First-principles data

With PBEsol, we obtain for BaCaAgAuBi2 in C2/m, No. 12 a mean density of states in a window of roughly ±0.4 eV centred on EF of 0.123 states/eV per atom and a ΔE_mix vs. P-3m1 BaCaAu2Bi2 and P-3m1 BaCaAg2Bi2 of 2.324 meV atom⁻¹.
Calculations on Ti2MoAl3 in P2/m, No. 10 with PBEsol yield a mean density of states in a window of roughly ±0.4 eV centred on EF of 0.619 states/eV per atom.